Computed values

formula & space group & method & remark & E_f [eV per atom] \\
\hline
In4Ga2Te3Se3 & P3m1, no. 156 & mBEEF & doubtful: it includes the strain energy of another functional's geometry & -0.5 \\
Sc-Pt-Cu-Sn compound ScPtCuSn & F-43m, no. 216 & r²SCAN & - & -0.7 \\